{"formula": "a-HfO2 (6.7 OH/nm²)", "case": "reaction C2H5S* + H* → EtSH at a full inhibitor layer of ethanethiol (bound by EtSH + OH* → C2H5S* + H2O; 3.3 per nm²), 1.19 nm² supercell", "xc": "transition-state theory on HSE06-D3(BJ)//r²SCAN+rVV10", "remark": "r2SCAN+rVV10 missed its lab check on layers' densities and losses; one patch of a glass that a learned potential made; the reference surface relaxed to a lower form", "log10 of the net turnover frequency in s⁻¹ at 150 °C, neglecting competing reactions": -10.3, "log10 of the net turnover frequency in s⁻¹ at 250 °C, neglecting competing reactions": -4.9, "log10 of the net turnover frequency in s⁻¹ at 350 °C, neglecting competing reactions": -1.3, "log10 of the net turnover frequency in s⁻¹ at 450 °C, neglecting competing reactions": 1.3}
{"formula": "amorphous SiO2 dried to 1.4 free OH per nm², with strained Si atoms exposed", "case": "reaction HfCl4 → HfCl3* + Cl* at a full inhibitor layer of butanethiol (bound by BuSH → C4H9S* + H*; 0.7 per nm²), 1.45 nm² supercell, gas pressure 10 Pa", "xc": "transition-state theory on optB88-vdW//r²SCAN+rVV10", "remark": "not checked against measurements; from a constrained structure, not a true saddle; one patch of a glass that a learned potential made; the product can fall back, so it assumes a further step that takes 1 s; the slab has a lower form; with estimated vibrations", "log10 of the net turnover frequency in s⁻¹ at 150 °C, neglecting competing reactions": -1.0, "log10 of the net turnover frequency in s⁻¹ at 250 °C, neglecting competing reactions": -3.2, "log10 of the net turnover frequency in s⁻¹ at 350 °C, neglecting competing reactions": -4.7}
{"formula": "Ru(0001) with 1 ML of H in fcc hollow sites", "case": "reaction Ru(EtCp)2 → Ru(EtCp)* + EtCp* (Ru(EtCp)2 = bis(ethylcyclopentadienyl)ruthenium), 1.01 nm² supercell, gas pressure 10 Pa", "xc": "transition-state theory on r²SCAN+rVV10", "remark": "this method missed its lab check on sticking probabilities; another reaction may be faster; crowded by its periodic images; the product can fall back, so it assumes a further step that takes 1 s; the saddle may be that of another motion; with estimated vibrations", "log10 of the net turnover frequency in s⁻¹ at 150 °C, neglecting competing reactions": -14.1, "log10 of the net turnover frequency in s⁻¹ at 250 °C, neglecting competing reactions": -13.4, "log10 of the net turnover frequency in s⁻¹ at 350 °C, neglecting competing reactions": -13.6, "log10 of the net turnover frequency in s⁻¹ at 450 °C, neglecting competing reactions": -13.6}
{"formula": "bare TiN(100)", "case": "reaction Ru(EtCp)2 → C14H17Ru* + H* (by C-H scission, on the surface's metal atoms; Ru(EtCp)2 = bis(ethylcyclopentadienyl)ruthenium) at a full inhibitor layer of N,N-dimethylaniline (bound by PhNMe2 → C8H10N* + ½ H2; 2.2 per nm²), 1.78 nm² cell, gas at 10 Pa", "xc": "transition-state theory on r²SCAN+rVV10", "remark": "not checked against measurements; a higher saddle may lie on the way; assumes that the H is carried off; its electronic state is in doubt; with estimated vibrations", "log10 of the net turnover frequency in s⁻¹ at 150 °C, neglecting competing reactions": -26.8, "log10 of the net turnover frequency in s⁻¹ at 250 °C, neglecting competing reactions": -21.9, "log10 of the net turnover frequency in s⁻¹ at 350 °C, neglecting competing reactions": -18.5}
{"formula": "amorphous Si3N4 film surface with NH2 and NH site densities of 4.3 and 4.3 nm⁻², respectively", "case": "reaction N-H* + Hf(MeCp)2Me(OMe) → N-Hf(MeCp)2(OMe)* + CH4 (Hf(MeCp)2Me(OMe) = methoxo(methyl)bis(methylcyclopentadienyl)hafnium) at a full inhibitor layer of acetic acid (bound by AcOH + NH2* → C2H3O2* + NH3; 4.3 per nm²), 1.16 nm² supercell, gas pressure 10 Pa", "xc": "transition-state theory on ωB97M-V//r²SCAN+rVV10", "remark": "not checked against measurements; a spectator ligand has slipped on or left its metal; its edge-sharing tetrahedra may be unusually reactive; one patch of a glass that a learned potential made; the slab has a lower form; with estimated vibrations", "log10 of the net turnover frequency in s⁻¹ at 150 °C, neglecting competing reactions": -25.9, "log10 of the net turnover frequency in s⁻¹ at 250 °C, neglecting competing reactions": -21.9, "log10 of the net turnover frequency in s⁻¹ at 350 °C, neglecting competing reactions": -19.1}
{"formula": "a-Al2O3 (7.2 OH/nm²)", "case": "reaction O-[C3H7Cl2Si]* + MoO2Cl2 → O-MoOCl2(O[C3H7Cl2Si])* at a full inhibitor layer of trichloro(propyl)silane (bound by Si(nPr)Cl3 + H* → SiC3H7Cl2* + HCl; 2.7 per nm²), 1.11 nm² supercell, gas pressure 10 Pa", "xc": "transition-state theory on r²SCAN+rVV10", "remark": "not checked against measurements; an unconfirmed saddle; one patch of a glass that a learned potential made; the product can fall back, so it assumes a further step that takes 1 s; the slab has a lower form; with estimated vibrations", "log10 of the net turnover frequency in s⁻¹ at 250 °C, neglecting competing reactions": -5.2, "log10 of the net turnover frequency in s⁻¹ at 400 °C, neglecting competing reactions": -7.1, "log10 of the net turnover frequency in s⁻¹ at 550 °C, neglecting competing reactions": -8.4}
{"formula": "amorphous TiO2 with 4.1 OH per nm²", "case": "reaction [C5H5N]H* + HfCl4 → [C5H5N]HfCl3* + HCl at a full inhibitor layer of pyridine (bound by pyridine + H* → C5H6N*; 1.4 per nm²), 1.46 nm² cell, gas at 10 Pa", "xc": "transition-state theory on ωB97M-V//r²SCAN+rVV10", "remark": "not checked against measurements; a lower path may exist; an unconfirmed saddle; one patch of a glass that a learned potential made; the reference layer relaxed to a lower form; with estimated vibrations", "log10 of the net turnover frequency in s⁻¹ at 150 °C, neglecting competing reactions": -7.4, "log10 of the net turnover frequency in s⁻¹ at 250 °C, neglecting competing reactions": -3.5, "log10 of the net turnover frequency in s⁻¹ at 350 °C, neglecting competing reactions": -0.9}
{"formula": "clean tungsten (110) surface", "case": "reaction Ru(tmm)(CO)3 → C7H5O3Ru* + H* (by C-H scission; Ru(tmm)(CO)3 = tricarbonyl(trimethylenemethane)ruthenium) at a full inhibitor layer of (dimethylamino)trimethylsilane (bound by SiMe3(NMe2) → SiC5H14N* + ½ H2; 2.0 per nm²), less one molecule per cell,, 1.48 nm² supercell, gas pressure 10 Pa", "xc": "transition-state theory on rev-vdW-DF2//r²SCAN+rVV10", "remark": "not checked against measurements; with estimated vibrations", "log10 of the net turnover frequency in s⁻¹ at 150 °C, neglecting competing reactions": 4.2, "log10 of the net turnover frequency in s⁻¹ at 250 °C, neglecting competing reactions": 4.2, "log10 of the net turnover frequency in s⁻¹ at 350 °C, neglecting competing reactions": 4.1}
{"formula": "bare Cu(111)", "case": "reaction [C2H5S]* + Hf(NMe2)4 → NMe2* + [C2H5S]Hf(NMe2)3 (Hf(NMe2)4 = tetrakis(dimethylamido)hafnium) at a full inhibitor layer of ethanethiol (bound by EtSH → C2H5S* + ½ H2; 6.1 per nm²), less one molecule per cell,, 1.48 nm² cell, gas at 10 Pa", "xc": "transition-state theory on rev-vdW-DF2//r²SCAN+rVV10", "remark": "not checked against measurements; from a constrained structure, not a true saddle; with estimated vibrations", "log10 of the net turnover frequency in s⁻¹ at 150 °C, neglecting competing reactions": -25.0, "log10 of the net turnover frequency in s⁻¹ at 250 °C, neglecting competing reactions": -21.3, "log10 of the net turnover frequency in s⁻¹ at 350 °C, neglecting competing reactions": -18.7}
{"formula": "amorphous MoO3 with 4.1 OH per nm² (a model of molybdenum's native oxide)", "case": "reaction Hf(NMe2)4 → Hf(NMe2)3* + NMe2* (Hf(NMe2)4 = tetrakis(dimethylamido)hafnium) at a full inhibitor layer of aniline (bound by aniline + OH* → C6H6N* + H2O; 2.7 per nm²), 1.46 nm² cell, gas at 10 Pa", "xc": "transition-state theory on rev-vdW-DF2//r²SCAN+rVV10", "remark": "not checked against measurements; a structure isn't fully relaxed; from a constrained structure, not a true saddle; its electronic state is in doubt; one patch of a glass that a learned potential made; the product can fall back, so it assumes a further step that takes 1 s; with estimated vibrations", "log10 of the net turnover frequency in s⁻¹ at 150 °C, neglecting competing reactions": -1.4, "log10 of the net turnover frequency in s⁻¹ at 250 °C, neglecting competing reactions": -3.9, "log10 of the net turnover frequency in s⁻¹ at 350 °C, neglecting competing reactions": -5.9}
{"formula": "clean molybdenum (110) surface", "case": "reaction MoO2Cl2 → MoOCl2* + O* at a full inhibitor layer of butanal (bound by butanal → C4H7O* + ½ H2; 5.9 per nm²), 1.54 nm² supercell, gas pressure 10 Pa", "xc": "transition-state theory on rev-vdW-DF2//r²SCAN+rVV10", "remark": "not checked against measurements; from a constrained structure, not a true saddle; the adsorbed precursor is ionized, so this holds only at about one per cell; the rate leaves out the wait in a deeper state, so may be far too fast; the top may be a constrained point on the way into the layer; with estimated vibrations", "log10 of the net turnover frequency in s⁻¹ at 250 °C, neglecting competing reactions": -9.3, "log10 of the net turnover frequency in s⁻¹ at 400 °C, neglecting competing reactions": -7.5, "log10 of the net turnover frequency in s⁻¹ at 550 °C, neglecting competing reactions": -7.8}
{"formula": "clean cobalt (0001) surface", "case": "reaction [C2H3O2]* + Ru(tmm)(CO)3 → [C2H3O2]Ru(tmm)(CO)2* + CO (Ru(tmm)(CO)3 = tricarbonyl(trimethylenemethane)ruthenium) at a full inhibitor layer of acetic acid (bound by AcOH → C2H3O2* + ½ H2; 6.8 per nm²), 1.47 nm² supercell, gas pressure 10 Pa", "xc": "transition-state theory on r²SCAN+rVV10", "remark": "not checked against measurements; from a constrained structure, not a true saddle; the separated products may be too high; with estimated vibrations", "log10 of the net turnover frequency in s⁻¹ at 150 °C, neglecting competing reactions": -20.2, "log10 of the net turnover frequency in s⁻¹ at 250 °C, neglecting competing reactions": -16.6, "log10 of the net turnover frequency in s⁻¹ at 350 °C, neglecting competing reactions": -14.1}